{"compound": "C14H14CdN6O3S2", "space_group": "C2/c, No. 15", "method": "r2SCAN+rVV10", "calculated least direct gap [eV]": 3.15}
{"compound": "C12H18Dy2N2NiO20", "space_group": "P-1", "method": "r2SCAN+U+rVV10", "electrons per atom (filled shells, Ni 3d)": 8.2, "band centre from the valence band top (filled shells, Ni 3d) [eV]": -2.44, "electrons per atom (filled shells, C 2p)": 2.1, "band centre from the valence band top (filled shells, C 2p) [eV]": -6.07, "electrons per atom (filled shells, O 2p)": 4.7, "band centre from the valence band top (filled shells, O 2p) [eV]": -3.91}
{"compound": "Sr3Ta2O7", "space_group": "I4/mmm", "method": "r²SCAN", "permittivity at 633 nm (ε1)": -1.7, "permittivity at 633 nm (ε2)": 0.95}
{"compound": "Rb3Pb2Br3Cl4", "space_group": "Imm2, No. 44", "method": "r2SCAN + SOC", "valence spin splitting [meV]": 3, "valence spin splitting coefficient α [eV Å]": 0.06, "conduction spin splitting [meV]": 72, "conduction spin splitting coefficient α [eV Å]": 1.3}
{"compound": "La2ZnCoO6", "space_group": "R-3", "method": "r2SCAN+U", "electrons per atom (filled shells, La 5d)": 1.1, "band centre from the valence band top (filled shells, La 5d) [eV]": -2.60, "electrons per atom (filled shells, La 4f)": 0.2, "band centre from the valence band top (filled shells, La 4f) [eV]": -1.74, "electrons per atom (filled shells, Zn 3d)": 9.9, "band centre from the valence band top (filled shells, Zn 3d) [eV]": -4.73}
{"compound": "Cu-Au-Zn compound Cu2Au3Zn", "space_group": "Cmmm, No. 65", "method": "r²SCAN", "formation energy [eV per atom]": -0.12}
{"compound": "Ni-Al compound Ni2Al9", "space_group": "P21/c, No. 14", "method": "r²SCAN", "nearest neighbours (Ni–Al) [Å]": 2.41}
{"compound": "copper iron oxide CuFe5O8", "space_group": "F-43m, No. 216", "method": "HSE", "calculated band gap [eV]": 0.79}
{"compound": "C2H6ONCl", "space_group": "P21/m, No. 11", "method": "r2SCAN+rVV10 shifted to the HSE06 gap", "refractive index at long wavelengths": 1.62, "electronic permittivity": 2.62, "refractive index at 589 nm": 1.64, "birefringence at long wavelengths": 0.202, "birefringence at 589 nm": 0.214, "Abbe number": 48}
{"compound": "cesium mercury bromide Cs2Hg3Br8", "space_group": "C2/m, No. 12", "method": "r2SCAN + SOC", "valence spin splitting [meV]": 0.00, "valence spin splitting coefficient α [eV Å]": 0.00, "conduction spin splitting [meV]": 0.00, "conduction spin splitting coefficient α [eV Å]": 0.00}
{"compound": "Ni6SnAs", "space_group": "P4/mmm", "method": "r²SCAN", "states at Fermi level with spin-orbit coupling [per eV per atom]": 0.51}
{"compound": "stillwellite-type PrGeBO5", "space_group": "P31, No. 144", "method": "r²SCAN", "distance to the next valence band [eV]": 0.45}
{"compound": "strontium holmium rhenium oxide Sr2HoReO6", "space_group": "Fm-3m, No. 225", "method": "r²SCAN", "unscreened plasma energy of free electrons [eV]": 2.03, "lowest plasmon [eV]": 1.04, "width of clear window above plasmon [eV]": 2.64, "sunlight absorbed by an opaque piece [%]": 81, "daylight through a 10 nm film [%]": 97, "mean interband ε2 from 800 to 2500 nm": 0.18}
{"compound": "full-Heusler Co2CrGa", "method": "r²SCAN", "bulk modulus [GPa]": 217}
{"compound": "N4I", "space_group": "Pna21", "method": "r2SCAN+rVV10", "formation energy [eV per atom]": -0.01}
{"compound": "SrRuPF", "space_group": "P4/nmm, No. 129", "method": "r²SCAN", "formation energy [eV per atom]": -2.27}
{"compound": "Fe-Zn compound Fe5Zn4", "space_group": "I4/mmm, No. 139", "method": "r²SCAN", "unscreened plasma energy of free electrons [eV]": 5.66, "least unscreened plasma energy over polarisations [eV]": 5.58, "lowest plasmon [eV]": 15.29, "plasmonic quality −ε1/ε2 at 633 nm": 0.52, "sunlight absorbed by an opaque piece [%]": 34, "daylight through a 10 nm film [%]": 30}
{"compound": "thulium tin germanide TmSnGe", "space_group": "Cmcm, No. 63", "method": "r²SCAN", "mean Bader charge (Tm) [e]": 1.52, "mean Bader charge (Sn) [e]": -0.50, "mean Bader charge (Ge) [e]": -1.03}
{"compound": "Co-Rh-Pt compound CoRh4Pt", "space_group": "P4/mmm, No. 123", "method": "r²SCAN", "unscreened plasma energy of free electrons [eV]": 6.45, "least unscreened plasma energy over polarisations [eV]": 5.54, "lowest plasmon [eV]": 8.73, "plasmonic quality −ε1/ε2 at 633 nm": 0.89, "sunlight absorbed by an opaque piece [%]": 19, "daylight through a 10 nm film [%]": 12}
{"compound": "Chinese blue (BaCuSi4O10)", "method": "r2SCAN+U", "mean Bader charge (Ba) [e]": 1.69, "mean Bader charge (Cu) [e]": 1.27, "mean Bader charge (Si) [e]": 3.35, "mean Bader charge (O) [e]": -1.64}
{"compound": "Sr-Ir-In-Ga compound SrIrIn2Ga2", "space_group": "Pmma, No. 51", "method": "r²SCAN", "nearest neighbours (Ir–Ga) [Å]": 2.39, "nearest neighbours (Ir–In) [Å]": 2.83, "nearest neighbours (Sr–Ga) [Å]": 3.19}
{"compound": "Ca-Mg-Ag-In compound CaMgAg4In2", "space_group": "R-3m, No. 166", "method": "r²SCAN", "interband ε2 (3 eV)": 10, "interband ε2 (5 eV)": 3.2}
{"compound": "ordered Zr0.5Ti0.5In", "space_group": "P4/mmm, No. 123", "method": "r²SCAN", "nearest neighbours (Ti–In) [Å]": 3.03, "nearest neighbours (Zr–Zr) [Å]": 3.06}
{"compound": "Mg-Sn compound Mg2Sn5", "space_group": "P4/mbm, No. 127", "method": "r²SCAN", "states at Fermi level with spin-orbit coupling [per eV per atom]": 0.41}